Calculated properties

PbCa2I6 (#166) by r2SCAN shifted to the HSE06 gap + spin-orbit coupling => long-wavelength refractive index 2.18, ε_∞ 4.73, refractive index n (λ = 589 nm) 2.35, long-wavelength refractive-index anisotropy 0.041, birefringence Δn at 589 nm 0.098, lowest photon energy with direct absorption coefficient α_dir ≥ 1 μm⁻¹ 2.40 eV
VTaCu6S8 (#115) by HSE06 => theoretical E_g^SOC 2.14 eV
GdYI6 (C2) by r2SCAN+rVV10 => NN Y–I separation 3.02 Å, NN Gd–I separation 3.05 Å
UY3Na3S8 (#166) by HSE06 => theoretical E_g 2.72 eV
Cr3CsF9 (#191) by r2SCAN+U => Cr 3d contribution to N(E_F) in states per eV per Cr atom 0.35, F 2p contribution to N(E_F) in states per eV per F atom 0.016
RuCoNaCl6 (#5) by r2SCAN+U => magnitude of the Co quadrupole coupling constant 82.1 MHz, highest Co NQR frequency 17.6 MHz, EFG tensor eigenvalue V_zz for Ru -21.2 ×10²¹ V/m², (V_xx − V_yy)/V_zz at the Ru site 0.02, magnitude of the Ru quadrupole coupling constant 236 MHz, highest Ru NQR frequency 70.8 MHz
TiMg30CaO32 (#123) by r2SCAN+U => spin splitting between the valence band edges 4.30 eV, onset of opposite-spin states above the bottom of the conduction band 0.04 eV
CuPb3O4 (#63) by r2SCAN+rVV10 => effective mass of electrons 1.50 m_0
C32H30Fe2N4O2 (#2) by r2SCAN+rVV10 => average net Bader charge per N atom -0.83 e, average net Bader charge per H atom 0.07 e, average net Bader charge per Fe atom 0.83 e, average net Bader charge per C atom 0.06 e, average net Bader charge per O atom -1.20 e
PuK3O4 (#65) by r2SCAN+U => formation energy -2.36 eV atom⁻¹
CaFe2O10As2 (#12) by r2SCAN+U => hole mass along the b-axis 1.4 m_0, effective hole mass 18° away from the [101] direction 4.1 m_0, effective hole mass 10° away from the [10−1] direction 19 m_0
MnMg2BiO6 (#63) by r2SCAN+U => ΔE to next VB (same spin) 0.05 eV
GaLa4PS2 (#10) by r2SCAN+rVV10 => ⟨ε_2^inter⟩ (800–2500 nm) 21
La2Pt6InB (R-3m) by r2SCAN => NN Pt–B separation 2.11 Å, NN Pt–In separation 2.69 Å, NN La–Pt separation 3.04 Å
Pr2Te4O11 (#15) by r2SCAN shifted to the HSE06 gap => refractive index n for 589 nm light polarised at 46° to the c axis 1.98, b-axis refractive index at 589 nm 2.12, 589 nm refractive index along an indicatrix axis inclined at 31° to a 2.22
BaSrCa2Te4 (P2/m) by HSE06 => theoretical E_g 2.23 eV
Pt2YGeSi (#129) by r2SCAN => CIE L* 76, a* 3, b* 12, C* value in CIELAB color space 12
Sn4GaCa2 (#139) by r2SCAN => incompressibility 44 GPa
Al5Zn2 (#15) by r2SCAN => volume 15.9 Å^3/atom
Cu2AlBr6 (Ibam) by r2SCAN+rVV10 => formation energy -0.74 eV atom⁻¹
Al11Zr5 (#99) by r2SCAN => DOS at the Fermi level 0.32 per eV per atom
Cr2LiF6 (#7) by r2SCAN+U => NN Cr–F separation 1.88 Å, NN Li–F separation 1.93 Å
Ba6Cd2In (Fmmm) by r2SCAN => Ba 5d contribution to N(E_F) in states per eV per Ba atom 0.84, Cd 4d contribution to N(E_F) in states per eV per Cd atom 0.009, In 5s contribution to N(E_F) in states per eV per In atom 0.042, In 5p contribution to N(E_F) in states per eV per In atom 0.60
NpNaKSe3 (#11) by r2SCAN+rVV10 => m*_DOS (electrons) 9.8 m_0, 300 K effective density of conduction-band states N_C 7.7e+20 cm⁻³, separation between the lowest conduction band and the next one of the same spin 0.07 eV, effective mass of a hole (m*_h) 2.1 m_0, valence-band density-of-states effective mass 2.8 m_0, effective DOS N_v (T = 300 K) 1.2e+20 cm⁻³